PBEsol+D3(BJ) run on Hg2Zn3Se4Te (Cm), Al substituting for Hg (site 2 of 2), 1 in 6 finished: computed gap between the highest occupied and lowest unoccupied levels = 0.000 eV
PET-OMat-S (machine-learned potential) run on orthorhombic FeSb2 (Pnnm, No. 58), (010) slab, t_film = 16.1 Å finished: specific surface energy = 0.88 J m⁻²
hybrid DFT (HSE06) run on hexagonal Mo5Ge3C (P63/mcm, No. 193), rhenium replacing molybdenum (8-fold site), 1/20 substitution finished: substitution energy E_sub = 0.62 eV
DFT (PBEsol) run on tetragonal Mg2TaPt3 (P4/mmm, No. 123), (101) slab, t_film = 11.1 Å finished: density of states within about 0.2 eV of the Fermi energy = 0.455 states/eV per atom
MS-PBEl run on V2W, slab cut parallel to the (10-10) plane, t_film ≈ 11 Å, surface ∥ parent {211}_cubic, outermost V → Cr finished: WF = 4.16 eV
LAK run on trigonal Mg2SiO4 (P-3m1, No. 164) finished: computed width of the largest electronic gap close to EF = 5.793 eV, computed gap between the highest occupied and lowest unoccupied levels = 5.793 eV [experiment: Mg2SiO4 (forsterite, Pnma): band gap = 7.8 eV]
DFT (r2SCAN) run on WMo2Se2Te4 (P-6m2), V substituting for W, 1 in 4 finished: computed width of the largest electronic gap close to EF = 0.435 eV, computed gap between the highest occupied and lowest unoccupied levels = 0.000 eV
r2SCAN+D3(BJ) run on monoclinic Cu2HfS3 (P21/m, No. 11), (010) slab, t_film = 9.1 Å finished: computed band gap Eg = 0.54 eV